formula  symmetry  system  functional  remark  specific surface energy [J/m²]
(111) LiCa2CuN2 surface  P4_2/mnm  -  r2SCAN meta-GGA  may be polar  1.21
(12-32) Ca3MoO6 surface  R-3  -  r2SCAN meta-GGA  -  1.04
monoclinic Cu2SiS3  Cc  (110) surface, another cut  r²SCAN+rVV10  -  0.69
(011) LiTaSiO5 surface  P2_1/c  -  r2SCAN meta-GGA  -  1.19
(01-15) Ho2RuZn3 surface  R-3m  -  r2SCAN meta-GGA  -  1.52
(010) MnFe4Ga surface  P-1  -  r2SCAN meta-GGA  -  1.98
(211) Rh2O3(II)-type Ga2O3 surface  -  -  r2SCAN meta-GGA  -  1.34
(10-10) HfMn3 surface  P3m1  -  r2SCAN meta-GGA  -  1.97
Mg2Ni2Ga  C2/c  (010) surface, no spin  r2SCAN meta-GGA  -  1.38
(01-15) Ag2ReCl6 surface  R-3  -  r²SCAN+rVV10  -  0.28
(01-12) Cr2Mn3Ga surface  P-3m1  -  r2SCAN meta-GGA  -  1.49
(212) Hf3Al2 surface  P4_2/mnm  -  r2SCAN meta-GGA  -  2.01
YPd2Ge  Pnma  (101) surface  r2SCAN meta-GGA  -  1.32
(010) Th3In2C surface  Cmmm  -  r2SCAN meta-GGA  -  0.90
(10-11) SrGe4O9 surface  P321  -  r2SCAN meta-GGA  may be polar  1.19
(10-13) SrGaGe surface  P6_3/mmc  -  r2SCAN meta-GGA  -  0.69
(11-1) M'-YTaO4 surface  -  -  r2SCAN meta-GGA  -  0.97
(102) CaMg4Ir surface  Pmma  -  GGA-PBEsol  -  0.81
(111) La3MgN surface  Pm-3m  -  GGA-PBEsol  -  0.93
(01-15) Bi8Te3 surface  R-3m  -  r²SCAN+rVV10  -  0.49
(111) BaPd2Sb2 surface  P4/nmm  -  r2SCAN meta-GGA  -  0.68
(10-11) Mo3S3Br surface  R-3  -  r2SCAN meta-GGA  -  0.34
La2O2Te  I4/mmm  (001) surface  r²SCAN+rVV10  -  0.88
(11-24) LuTiB4 surface  P6/mmm  -  r2SCAN meta-GGA  -  2.94